Calculated properties

Sc2O3 (space group P-3m1) by r²SCAN => calculated smallest direct gap 4.464 eV; vs measured: Sc2O3 (Ia-3): band gap 5.9 eV (single crystal)